DFT results

Task: estimate the HSE06 at r²SCAN's lattice result for the boron–aluminum complex (B_C–Al_C) in cubic diamond (C) (charge +1, nearly C3v symmetry).
Answer: mean separation of the defect's boron atom from 3 neighbouring carbon atoms 1.523 angstrom

Q: What does HSE06 at r²SCAN's lattice give for the nitrogen–boron complex (N_C–B_Si) in 3C-SiC (space group F4̄3m, No. 216) (3C polytype, charge 0, C3v symmetry)?
A: The mean separation of the defect's boron atom from 3 neighbouring carbon atoms is 1.659 angstrom and the mean separation of the defect's nitrogen atom from 3 neighbouring silicon atoms is 1.804 angstrom.